Calculated properties

With r2SCAN, we obtain for an In atom (bonded to 6 O; 2.99 Å from the defect) at interstitial H (charge -1; as a hydroxyl; nearest metals Zn at 2.4 Å, In at 2.6 Å, In at 3.0 Å, Ga at 3.2 Å and Ga at 3.2 Å) in a-InGaZnO<sub>4</sub> (low density, 5.24 g/cc) (remark: not checked against measurements; a learned potential made the glass; metals trap two of the electrons, and in HSE06 such forms are almost never as stable as charge +1; includes a lasting rearrangement of the glass; without the cell's charged background, about 0.2 eV higher per unit of positive charge; with the core hole its sign may differ) an initial-state contribution to the In 1s binding energy shift from the average over In atoms in the defect-free film of 0.23 eV and a ΔE<sub>B</sub>(In 1s, initial state) with respect to the same site in the defect-free cell of 0.27 eV.